With r2SCAN+SOC, we obtain for In3Se (R-3m) (remark: doubtful: it includes the strain energy of another functional's geometry) a relative total energy (Imm2 phase taken as zero) of -29.16 meV per atom. Calculations on SnS (P63mc) with DFT-HSE06 (remark: doubtful: it includes the strain energy of another functional's geometry) yield a relative total energy (Imm2 phase taken as zero) of 137.4 meV per atom. With HISS+SOC, we obtain for LaZnGa (Ima2) (remark: doubtful: it includes the strain energy of another functional's geometry) a relative total energy (Imm2 phase taken as zero) of 9.00 meV per atom. With SCAN+rVV10, we obtain for TiPtO4 (No. 10) a relative total energy (Imm2 phase taken as zero) of -10.46 meV per atom.